First-principles data

Q: What does PET-OMat-S (machine-learned potential) give for monoclinic Hf2NbTiCr2N6 (No. 5)?
A: The formation energy from the elements is -1.19 eV per atom.

Q: What does DFT (PBEsol) give for cubic NbIn3S4 (No. 217)?
A: The formation energy from the elements is -0.53 eV per atom.